Task: estimate the rev-vdW-DF2//r²SCAN+rVV10 result for the reaction Ru(PhEt)* + H2 → RuH(PhEt·H)* on amorphous WO3 with 4.1 OH per nm² (a model of tungsten's native oxide), carrying the product of Ru(PhEt)(Et-chd) → Ru(PhEt)* + Et-chd (1.46 nm² periodic slab model) (remark: not checked against measurements; its electronic state is in doubt; one patch of a glass that a learned potential made; the precursor's own reaction is doubtful).
Answer: reaction energy (from the separated reactants to the adsorbed products) 0.10 eV

Q: What does r²SCAN+rVV10 give for the reaction O-H* + Hf(NO3)4 → O-Hf(NO3)3* + HNO3 at a full inhibitor layer of acetylacetone (enol) (bound by Hacac + OH* → C5H7O2* + H2O; 3.3 per nm²) on amorphous HfO2 with 6.7 OH per nm² (1.19 nm² cell) (remark: not checked against measurements; one patch of a glass that a learned potential made; the inhibitors move aside, over an unknown barrier)?
A: The reaction energy (from the separated reactants to the adsorbed products) is -0.11 eV and the reaction energy (from the separated reactants to the separated products) is 0.79 eV.